Calculated properties

When Ni2Ga2Sn intermetallic (P-3m1) ((0001) in-plane biaxial strain of -4.5%, no out-of-plane cell relaxation) is calculated with CHGNet 0.3.0 (machine-learned potential), the energy relative to the unstrained cell is 51.83 meV/atom and the mean in-plane stress, positive in tension is -13.52 GPa.

When Ca2Rh3As (calcium rhodium arsenide) (R-3m) (+1% equibiaxial strain in (0001)) is calculated with PET-OMAD-S (machine-learned potential), the energy relative to the unstrained cell is 2.284 meV/atom and the mean in-plane stress, positive in tension is 2.093 GPa.

We ran Stillinger-Weber (force field) on zinc-blende ZnS (F-43m) (+2.25% shear strain between [110] and [001]) and found that its energy relative to the unstrained cell is 0.750 meV/atom and its shear stress is 0.551 GPa.

When Hg2Zn3S2Te3 (R3m) (+0.5% equibiaxial strain in (10-10)) is calculated with DFT (r2SCAN), the energy relative to the unstrained cell is 0.334 meV/atom and the mean in-plane stress, positive in tension is 0.405 GPa.

We ran DFT (PBEsol) on CuPbAsO4 (P-1) (-1.5% biaxial strain in the (001) plane) and found that its energy relative to the unstrained cell is 2.030 meV/atom and its mean in-plane stress, positive in tension is -1.497 GPa.

When ditin trioxide (P2_1/c) (-0.75% equibiaxial strain in (001)) is calculated with DFT (r2SCAN), the energy relative to the unstrained cell is 1.092 meV/atom and the mean in-plane stress, positive in tension is -1.665 GPa.

We ran hybrid DFT (HSE06) on Ag5Sn intermetallic (P-62m) (-2% equibiaxial strain in (0001)) (remark: doubtful) and found that its energy relative to the unstrained cell is 8.156 meV/atom.

We ran DFT (r2SCAN) on Cs2RbTlPd2S4 (Cm) (shear strain of +1.12% between the [001] and [010] directions) and found that its energy relative to the unstrained cell is 0.250 meV/atom and its shear stress is 0.253 GPa.

When α-germanium(II) telluride (R3m) ((0001) in-plane biaxial strain of +1%, no out-of-plane cell relaxation) is calculated with mBEEF, the energy relative to the unstrained cell is 2.800 meV/atom and the mean in-plane stress, positive in tension is 1.206 GPa.

When B4PAs2Sb (Pmm2) (+0.5% biaxial strain in the (100) plane) is calculated with PET-OMat-S (machine-learned potential), the energy relative to the unstrained cell is 0.664 meV/atom and the mean in-plane stress, positive in tension is 1.499 GPa.

We ran Tersoff (force field) on SC16 gallium monoarsenide (+2% [001] uniaxial strain) and found that its energy relative to the unstrained cell is 2.804 meV/atom and its uniaxial stress, positive in tension is 2.201 GPa.

When GeSi3 (P-6m2) (-2% equibiaxial strain in (0001)) is calculated with r2SCAN-L, the energy relative to the unstrained cell is 11.82 meV/atom and the mean in-plane stress, positive in tension is -4.806 GPa.

We ran vdW-DF2 on Ba5P4 (barium phosphide) (Cmce) (+3% equibiaxial strain in (001)) and found that its energy relative to the unstrained cell is 12.82 meV/atom and its mean in-plane stress, positive in tension is 1.915 GPa.

We ran PET-OMat-S+D3(BJ) (machine-learned potential) on RbK5P2 (rubidium potassium phosphide) (P3m1) (-1.5% equibiaxial strain in (0001)) and found that its energy relative to the unstrained cell is 1.980 meV/atom and its mean in-plane stress, positive in tension is -0.636 GPa.

We ran GFN1-xTB (tight binding) on Ag2CdI4 (I-42m) (+2.4% biaxial strain in the (100) plane, other dimensions held) and found that its energy relative to the unstrained cell is 2.900 meV/atom and its mean in-plane stress, positive in tension is 0.483 GPa.

We ran r2SCAN+D3(BJ) on ScInS3 (scandium indium sulfide) (P2_1/m) (+1.5% [010] uniaxial strain) and found that its energy relative to the unstrained cell is 1.255 meV/atom and its uniaxial stress, positive in tension is 1.102 GPa.

We ran PET-OMat-S (machine-learned potential) on silver aluminum disulfide (R-3m) (+1% equibiaxial strain in (0001)) and found that its energy relative to the unstrained cell is 1.606 meV/atom and its mean in-plane stress, positive in tension is 1.224 GPa.

When Ga2AlNP2 (Imm2) (-2% equibiaxial strain in (001)) is calculated with DFT-LDA, the energy relative to the unstrained cell is 7.405 meV/atom and the mean in-plane stress, positive in tension is -3.664 GPa.

When MgZn4O5 (I4/mmm) (+0.75% biaxial strain in the (100) plane) is calculated with rigid-ion Morse (force field), the energy relative to the unstrained cell is 1.191 meV/atom and the mean in-plane stress, positive in tension is 2.749 GPa.

When SnSi3 (tin silicide) (P3m1) (-0.75% equibiaxial strain in (0001)) is calculated with GFN1-xTB (tight binding), the energy relative to the unstrained cell is 1.203 meV/atom and the mean in-plane stress, positive in tension is -1.107 GPa.

We ran DFT (r2SCAN) on In3GaP3Sb (R3m) (-1.5% [1-100] uniaxial strain) and found that its energy relative to the unstrained cell is 1.737 meV/atom and its uniaxial stress, positive in tension is -1.393 GPa.

When LaGaSe2 (lanthanum gallium selenide) (P2_1) (+1% equibiaxial strain in (001)) is calculated with DFT (r2SCAN), the energy relative to the unstrained cell is 1.881 meV/atom and the mean in-plane stress, positive in tension is 1.174 GPa.

We ran MACE-MPA-0 (machine-learned potential) on PbCO2Cl (C2/m) (+1% biaxial strain in the (010) plane) and found that its energy relative to the unstrained cell is 0.372 meV/atom and its mean in-plane stress, positive in tension is 0.343 GPa.

When dipotassium sulfide (Fm-3m) (+2% [111] uniaxial strain) is calculated with WC, the energy relative to the unstrained cell is 0.653 meV/atom and the uniaxial stress, positive in tension is 0.456 GPa.